Computed values

| Crystal | Theory | Remark | Thermodynamic threshold (T = 0 K) [eV] |
|---|---|---|---|
| the gas-phase dissociative electron attachment e⁻ + Al(C5Me5)Me → AlMe + C5Me5⁻ | B2GP-PLYP-D3(BJ)//ωB97X-D3(BJ) | not checked against measurements | 0.61 |
| gas-phase dissociative electron attachment e⁻ + Zn(CH2tBu)Cl → ZnCl⁻ + CH2tBu | PBE0-D3(BJ)//ωB97X-D3(BJ) | not checked against measurements | 0.92 |